DFT results

According to r²SCAN+rVV10, one Ru adatom on O/W(110) (θ_O = 0.5 ML, 2×1 order, O in threefold hollows) (remark: this method missed its lab check on metal adatoms; the adatom is metastable, as it's lower once it enters or rearranges the surface) has an adsorption energy relative to the free atom (negative = bound) of -4.965 eV. At the PBEsol level, an isolated Cu adatom on Cu(100) with 0.25 ML of Sn substituted into the surface layer (remark: the same calculation in r2SCAN+rVV10 missed its lab check on metal adatoms; the adatom is partly embedded, or the surface buckles under it; the added element's arrangement is assumed) shows an adsorption energy relative to the free atom (negative = bound) of -3.111 eV. At the PBEsol level, an individual Bi atom on the (110) surface of Mo (remark: the same calculation in r2SCAN+rVV10 missed its lab check on metal adatoms) shows an adsorption energy relative to the free atom (negative = bound) of -4.639 eV. According to r²SCAN+rVV10, a single Cu adatom on Bi-substituted Ru(0001) (Bi in 1/4 of the top layer) (remark: this method missed its lab check on metal adatoms; the slab's magnetism may be an artefact; the clean slab's structure differs between functionals; the added element's arrangement is assumed) has an adsorption energy relative to the free atom (negative = bound) of -3.242 eV. At the RPBE level, an individual Mo atom on the (110) surface of Ir (remark: the same calculation in r2SCAN+rVV10 missed its lab check on metal adatoms) shows an adsorption energy relative to the free atom (negative = bound) of -5.491 eV. According to RPBE, a single Cu adatom on Ta(110) under 3% of biaxial compression (remark: the same calculation in r2SCAN+rVV10 missed its lab check on metal adatoms) has an adsorption energy relative to the free atom (negative = bound) of -3.306 eV.